MgSiO3 (Pnma)
functional: HSE06
calculated band gap: 6.53 eV
measured: MgSiO3 (enstatite, Pbca): band gap = 8.8 eV (300 K, normal-incidence specular reflectance)

C2 W1 Zr1 (R-3m)
functional: r2SCAN
shear modulus: 213.1 GPa
Young's modulus: 519 GPa

BaCoInO4 (P21)
functional: PET-OMat, harmonic, on a structure that the potential relaxed and DFT didn't
lowest optical phonon at Γ (negative if imaginary) by a learned potential: 15 cm⁻¹
highest phonon at Γ without the LO shift by a learned potential: 635 cm⁻¹
lowest phonon among the waves that double the cell (negative if imaginary) by a learned potential: 25 cm⁻¹
most imaginary phonon (negative, or 0 if there is none) by a learned potential: 0 cm⁻¹
top of the phonon spectrum by a learned potential: 635 cm⁻¹
mean phonon frequency by a learned potential: 260 cm⁻¹

N3 S2 Se1 Ta3 (Pmmn), (001)-oriented surface, atoms: as cut, against: water
functional: band alignment (HSE06, as a correction to r2SCAN)
margin for making hydrogen at pH 7 by HSE06: -1.54 eV
margin for making oxygen at pH 7 by HSE06: 1.74 eV
limiting margin for splitting neutral water by HSE06: -1.54 eV